First-principles data

Compound, Symmetry, System, Theory, Magnetization M [μ_B/atom], experiment
CoFe, "Amm2, orthorhombic", -1.5% [001] uniaxial strain, PBE, 2.18, "unstrained CoFe (CuZn type, Pm-3m): saturation moment per atom 2.35 μB (0 K, ordered state)"